Cu4B4TeSSe6 (space group P1) | HSE06 (remark: doubtful: the result may have an error that comes from the set-up or the analysis) | mean first-shell distance ⟨R⟩ for the Cu site 2.465 Å